Calculated properties

## amorphous InGaZnO4, Ga atom (with a share of the trapped electrons; neighbours O at 1.89, 1.92 and 2.00 Å; nearest metal Zn at 2.60 Å; 1.37 Å from the defect) at an O vacancy holding one H (charge -1; as H on metal; the missing O was bonded to 2 Ga and 1 Zn; nearest metals Ga at 1.4 Å, Zn at 1.9 Å, Ga at 2.3 Å, Ga at 3.0 Å and Zn at 3.4 Å)
HSE06 ΔSCF on r2SCAN geometries results
remark: not checked against measurements; a learned potential made the glass; it may ionize in a larger cell; metals trap two of the electrons, and in HSE06 such forms are almost never as stable as charge +1; without the cell's charged background, about 0.2 eV higher per unit of positive charge
core-level Ga 2p binding-energy shift (relative to its element's mean in the defect-free film): -1.05 eV

## amorphous In2O3, In atom (bonded to 6 O; 3.46 Å from the defect) at an O vacancy (charge +2; the missing O was bonded to 4 In; nearest metals In at 2.1 Å, In at 2.1 Å, In at 2.6 Å, In at 3.0 Å and In at 3.5 Å)
HSE06 on r2SCAN geometries results
remark: such values missed their lab check, which had only other elements; a learned potential made the glass
quadrupole coupling C_Q of ¹¹⁵In: 345 MHz

## SiHCl3* dissociating to SiHCl2* + Cl* on Ni/Si-terminated NiSi(111) at 1.3 iPr-amd/nm², 1.54 nm² cell, iPr-amd: N,N'-diisopropylacetamidinate
rev-vdW-DF2 results
remark: this method missed its lab check on clean surfaces' barriers; a lower path, on which other bonds change too, may exist; the clean surface was searched harder than the layer; the clean surface's cell may differ in width
energy of the transition state less that on the clean surface, both relative to the gas: 0.40 eV

## Ru(0001), with a quarter layer of O in hcp hollows (2×2), recoil ejection of O from the surface, outermost O atom with 3 O-Ru bonds to the surface, 6.322 eV recoil along the outward surface normal, 1.01 nm² cell, 0 K, single trajectory
r2SCAN molecular dynamics results
rise of the O (at 6.41 fs): 0.53 Å
rise of the O (at 14.41 fs): 1.06 Å
rise of the O (at 26.23 fs): 1.58 Å
rise of the O (at 39.73 fs): 2.02 Å
rise of the O (at 60.73 fs): 2.57 Å

## Mo in Im-3m, ordered alloy with Cu substituting for 1 of 16 Mo atoms, Mo15Cu cell in Pm-3m, no net charge, uniaxial-stress tension in [100], other stress components zero
PBEsol results
true tensile stress (at 11.9% tensile strain): 23.9 GPa
true tensile stress (at 12.5% tensile strain): 23.7 GPa
true tensile stress (at 13.8% tensile strain): 22.9 GPa
true tensile stress (at 15% tensile strain): 21.3 GPa

## Hf(NH3)I3(ads) → Hf(NH2)I3(ads) + H(ads) on HfN(100) with mixed Hf/N termination
RPBE//rev-vdW-DF2 results
remark: this method puts whole depositions too far uphill
reaction energy (each species adsorbed separately): -1.58 eV

## Ga-Zn-O in the amorphous phase (Ga:Zn at. ratio 1:2), Zn atom (bonded to 4 O; 2.60 Å from the defect) at interstitial H (charge -1; as a hydroxyl; nearest metals Zn at 2.5 Å, Ga at 2.5 Å, Zn at 2.6 Å, Ga at 2.7 Å and Zn at 2.8 Å)
LAK on r2SCAN geometries results
remark: such values missed their lab check; a learned potential made the glass; it may ionize in a larger cell; metals trap two of the electrons, and in HSE06 such forms are almost never as stable as charge +1
quadrupole coupling C_Q of ⁶⁷Zn: 13.8 MHz

## Ge in P6_3/mmc, Ge-site O substitution at the I3 (T2) fault lying in the (0001) plane, in the q = 0 charge state
PBEsol on rescaled r2SCAN geometries (VASP) results
remark: not checked against measurements
segregation energy (on the site nearest the fault plane, negative if bound): 0.084 eV
segregation energy (on the lowest site near the fault, negative if bound): 0.074 eV

## reaction Co(iPr-amd)2* → Co(iPr-amd)* + iPr-amd* on Si-terminated CoSi2(111) precovered with 6.1 Co per nm², 1.49 nm² cell, iPr-amd: N,N'-diisopropylacetamidinate
harmonic transition-state theory on RPBE//rev-vdW-DF2 results
remark: the program warned about an electronic state; DFT didn't follow the whole path; may be too fast, as any rise to the separated fragments isn't counted; may be bound too weakly, as this method favours another spin; the reactant is unbound in this method, so this means little
log10 of the forward rate constant in s⁻¹ (200 °C): 11.4
log10 of the forward rate constant in s⁻¹ (300 °C): 11.8
log10 of the forward rate constant in s⁻¹ (400 °C): 12.1

## amorphous SiO2 with 4.1 OH per nm², etch step (*O)3SiF + HF(g) + HF(g) → (*O)2SiF2 + *OH + HF(g) (HF breaking the Si-O back bond, with a second HF as the proton's relay), at a site where one Si atom starts bonded to F at 1.59, O at 1.60, O at 1.62, O at 1.63 Å, 1.45 nm² cell
ωB97M-V//r2SCAN+rVV10 with a CCSD(T) cluster correction results
remark: r2SCAN+rVV10 missed its lab check on barriers; a higher saddle may lie on the way; one patch of a glass that a learned potential made; one site of one small amorphous model; the reference surface relaxed to a lower form; the surface is metastable, as it has a lower form
activation barrier (from the adsorbed state): 1.29 eV
transition-state energy (relative to the separated reactants): 0.24 eV
reverse barrier (from the adsorbed products): 1.68 eV

## a Si dangling bond (backed by two Si and one Ge) near the interface of HfO2/SiO2 on Si0.5Ge0.5(001) strained to Si, 0.5 Å into the Si0.5Ge0.5 from interface 1, the upper (001) face of Si0.5Ge0.5 against SiO2, total charge +1, reaction: Si-H → bare Si + H in a nearby bond
HISS + transition-state theory with a kT/h prefactor results
remark: one path at one site in one model; a carrier stays in the bands, so the reacting atoms have another charge; the same calculation in HSE06 missed its lab check
log10 of the zero-point-corrected forward rate per second (at 125 °C): -21.6
log10 of the zero-point-corrected forward rate per second (at 400 °C): -7.3

## Si, substitutional Zn dopant next to a substitutional Sb dopant, M_tot = 1 μ_B at q = 0, M_tot = 0 μ_B at q = -1
HISS results
remark: from an extrapolated curve; such barriers missed their lab check, and real ones can be far lower
classical capture barrier from the configuration-coordinate curves (electron capture at charge 0): 0.66 eV
classical capture barrier from the configuration-coordinate curves (hole capture at charge -1): 0.22 eV

## In-Ga-Zn oxide (amorphous, 2:1:3 metal atomic ratio), H atom (neighbours Zn at 1.75 Å (which has 3 O), In at 2.12 Å (5 O), Zn at 2.15 Å (4 O); nearest O at 2.75 and 2.92 Å) at an O vacancy holding one H (charge -1; as H on metal; the missing O was bonded to 1 In and 3 Zn; nearest metals Zn at 2.0 Å, Zn at 2.2 Å, In at 2.2 Å, Zn at 2.4 Å and Zn at 3.2 Å)
HSE06 on r2SCAN geometries results
remark: such values missed their lab check, which had only other elements; a learned potential made the glass; it may ionize in a larger cell; metals trap two of the electrons, and in HSE06 such forms are almost never as stable as charge +1
quadrupole coupling C_Q of ²H: 0.035 MHz
field-gradient asymmetry η: 0.71

## monoclinic ZrO2, Ta dopant on a Zr site next to a Mg dopant on a Zr site, charge -1, atom: Ta with 7 O at 1.95 to 2.26 Å, part of the defect
r2SCAN results
Bader charge of Ta (ground state): 2.92 e

## Mg-substituted InAlP2 (P-4m2, 12.5% of the Al sublattice, dopant concentration 1.4×10²¹ cm⁻³), ordered alloy supercell, periodic charge-neutral doping, pristine r2SCAN lattice constants, SOC not included
TASK on r2SCAN geometries results
remark: the same calculation in HSE06 missed its lab check; the band edge that is followed isn't the host's outermost in this method
computed change in the band gap on doping (between the host-like band edges): 0.013 eV

## In-Ga-Zn oxide (amorphous, 2:1:2 metal atomic ratio), O atom (bonded to 1 In and 2 Zn; to 2 In and 2 Zn without the defect; 3.78 Å from the defect) at an O vacancy holding two H (charge +2; as one H on metal and a hydroxyl; the missing O was bonded to 3 In and 1 Zn; nearest metals Zn at 1.9 Å, In at 2.1 Å, In at 2.2 Å, Ga at 3.7 Å and In at 3.8 Å)
HSE06 on r2SCAN geometries results
remark: such values missed their lab check; a learned potential made the glass; the sign means little, as η is near 1
quadrupole coupling C_Q of ¹⁷O: -3.69 MHz